DFT results

formula  symmetry  system  functional  remark  result
pristine Ru(0001)  -  C atom (in C9H15Pt; bonded to H, 2 C and Pt, and to Ru of the surface; C-C 1.46 to 1.48 Å, C-Pt 2.42 Å, C-surface Ru 2.24 Å; one of 2 alike) of the adsorbed product of the step Pt(MeCp)Me3 → C9H15Pt* + H* (Pt(MeCp)Me3 dissociates at a C-H bond of the ring's methyl), coverage 0.99 per nm²  PBEsol ΔSCF on r2SCAN+rVV10 geometries  its lab check passed, but had no case like this; the product may have lower forms  C 1s BE (vs. E<sub>F</sub>, one-point calibration to experiment) 284.74 eV
amorphous In-Ga-Zn oxide (In:Ga:Zn = 4:2:3)  -  Zn atom (bonded to 4 O; 3.43 Å from the defect) at interstitial H (charge -1; as a hydroxyl; nearest metals Zn at 2.7 Å, Ga at 2.7 Å, Zn at 2.7 Å, In at 2.8 Å and In at 3.0 Å)  r2SCAN  not checked against measurements; a learned potential made the glass; metals trap two of the electrons, and in HSE06 such forms are almost never as stable as charge +1; includes a lasting rearrangement of the glass; without the cell's charged background, about 0.2 eV higher per unit of positive charge; with the core hole its sign may differ  Zn 1s binding energy shift without final-state effects, relative to the Zn average in the defect-free film 0.19 eV; initial-state contribution to the Zn 1s binding energy shift, referenced to the same atom with no defect present -0.08 eV
gas-phase electron-impact dissociative ionization FeI<sub>2</sub>(CO)<sub>4</sub> + e⁻ → I⁺ + FeI(CO)<sub>4</sub> + 2e⁻  -  -  r2SCAN-D4//ωB97X-D3(BJ)  not checked against measurements; includes a large, rough spin-orbit shift  reaction threshold energy from thermochemistry at 0 K 11.86 eV
the reaction SiHOC(CH3)(CHC(CH3)(O))* → acac* + SiH* on Si-terminated MnP-type RhSi(011) (axes b < a < c)  -  acac: acetylacetonate  RPBE//rev-vdW-DF2  -  forward barrier E<sub>a</sub>,fwd, referenced to the adsorbed reactant 1.24 eV
amorphous Si<sub>3</sub>N<sub>4</sub> surface with 4.3 NH<sub>2</sub> nm⁻² and 4.3 NH nm⁻²  -  reaction [CHO2]* + Hf(NMe2)4 → NMe2* + [CHO2]Hf(NMe2)3 (Hf(NMe2)4 = tetrakis(dimethylamido)hafnium) at a full inhibitor layer of HCOOH (bound by HCOOH + NH2* → CHO2* + NH3; 4.3 per nm²), less one molecule per cell,, 1.16 nm² cell, gas at 10 Pa  transition-state theory on ωB97M-V//r2SCAN+rVV10  not checked against measurements; an unconfirmed saddle; its edge-sharing tetrahedra may be unusually reactive; one patch of a glass that a learned potential made; the slab has a lower form; with estimated vibrations  log10(k/s⁻¹) from the adsorbed state at 250 °C 4.2
alpha-Al2O3  R-3c  F on O's site, charge -1, F relaxed off the site, like an interstitial beside a vacancy, no free-carrier scattering, 1e20 defects/cm³, averaged over directions  PBEsol (partly with r2SCAN force constants) + T-matrix and Boltzmann transport  the same calculation in r2SCAN missed its lab check on dopants that give free carriers; the defect's scattering is probably a little low  lattice thermal conductivity (T = 300 K, boundary mean free path Λ<sub>b</sub> = 20 nm) 10.2 W m⁻¹ K⁻¹; lattice thermal conductivity (T = 300 K, boundary mean free path Λ<sub>b</sub> = 100 nm) 14.9 W m⁻¹ K⁻¹; lattice thermal conductivity (T = 300 K, boundary mean free path Λ<sub>b</sub> = 1000 nm) 20.4 W m⁻¹ K⁻¹
hexagonal NbSi<sub>2</sub>  P6<sub>4</sub>22  (10-10) slab, outer planes as cut: Si/Si2/Nb/Si2 at depths of 0.0/0.7/1.3/2.0 Å  rev-vdW-DF2  not checked against measurements  surface energy per unit area (at mid-range chemical potentials) 2.38 J/m²; surface energy per unit area (Si-poor limit) 2.56 J/m²; surface energy per unit area (Si-rich limit) 2.19 J/m²
cyclo[C(CHCH<sub>3</sub>)CHCHCHCH](ads) on IrAl(110), Al/Ir-terminated  -  -  detailed balance with unit sticking on r2SCAN+rVV10//rev-vdW-DF2  the same calculation in rev-vdW-DF2 missed its lab check on binding energies  log₁₀ of the desorption rate coefficient in s⁻¹ at 200 °C -10.5; log₁₀ of the desorption rate coefficient in s⁻¹ at 300 °C -5.4; log₁₀ of the desorption rate coefficient in s⁻¹ at 400 °C -1.9
the aqueous oxidation of the Si-H bond of Si(SiH3)(OH)2-H (a cluster model of silicon) by peracetic acid  -  3 further explicit waters, etchant at 1 mol/L, multistep oxidation  ωB97M-V/SMD//B3LYP-D4  this method missed its lab check; the change with temperature is unreliable  Δ‡G at 80 °C (greatest increase from the reactants or any preceding local minimum) 114.1 kJ/mol; log10 of the reaction rate per bond in 1/s from the Eyring equation at 80 °C with 1 M etchant -4.0
C2_ads on iridium (211)  -  -  rev-vdW-DF2  -  nearest surface Ir distance from adsorbate C 2.00 angstrom; C-C bond length of the adsorbed species 1.41 angstrom
cubic In<sub>2</sub>O<sub>3</sub>  -  chlorine at an interstitial site, in the lowest form on its migration path  HSE06  a rival form or path lies close; not checked against measurements  V<sub>rel</sub> (q = +1, E<sub>F</sub> = VBM) 20.6 Å^3; trace of the relaxation volume tensor for q = +1, E<sub>F</sub> at the CBM 26.6 Å^3
an intermediate of the gas-phase ligand exchange Ir(acac)(CO)2 + SiH2Cl2 → IrH(CO)2 + SiHCl2OC(CH3)(CHC(CH3)(O))  -  singlet, whose only reacting bonds are the old Ir-O and the new Ir-H, off the path; acac: acetylacetonate  ωB97M-V//ωB97X-D3(BJ)  not checked against measurements  enthalpy at 298 K with respect to the infinitely separated reactants -58.6 kJ/mol
dissociation step *CCCHCH(O)O → *CHCC + *HCOO on the (110) facet of W  -  -  RPBE//rev-vdW-DF2  not checked against measurements  reaction energy with each species adsorbed separately 0.16 eV
InGaZnO<sub>4</sub> with an amorphous structure  -  O atom (neighbours Ga at 1.89 Å (which has 4 O), Zn at 2.00 Å (4 O), Zn at 2.12 Å (4 O), Zn at 2.13 Å (4 O); 2.41 Å from the defect) at an O vacancy (charge 0; the missing O was bonded to 1 In and 3 Zn; nearest metals In at 1.5 Å, Zn at 2.0 Å, Zn at 2.1 Å, Zn at 2.2 Å and Ga at 3.9 Å)  HSE06 on r2SCAN geometries  such values missed their lab check; a learned potential made the glass  ¹⁷O quadrupole coupling constant (C_Q) 1.36 MHz; electric-field-gradient (EFG) asymmetry η 0.83
stepped Ag(100) surface with a single Cu adatom at a close-packed step  -  -  transition-state theory on RPBE with r2SCAN+rVV10's prefactor  the same calculation in r2SCAN+rVV10 missed its lab check on barriers; the prefactor is assumed, and may be tenfold off  exchange rate per path for step descent at 25 °C 5.8e+07 s⁻¹; exchange rate per path for step descent at 100 °C 5.3e+08 s⁻¹; exchange rate per path for step descent at 250 °C 6.6e+09 s⁻¹; exchange rate per path for step descent at 400 °C 2.7e+10 s⁻¹
OH-covered a-SiO<sub>2</sub> with 4.1 OH nm⁻²  -  reaction O-H* + Sn(NMe2)4 → O-Sn(NMe2)3* + HNMe2 (first ligand exchange), 1.45 nm² cell  RPBE//r2SCAN+rVV10  not checked against measurements; one patch of a glass that a learned potential made  adsorption energy before reaction (negative if bound) -0.36 eV; reaction energy from separated reactants to separated products -0.68 eV; E(separated products, best site found) − E(separated reactants) -0.76 eV; reaction energy excluding product desorption (separated reactants to adsorbed products) -0.22 eV; energy needed to release the adsorbed product into the gas phase -0.46 eV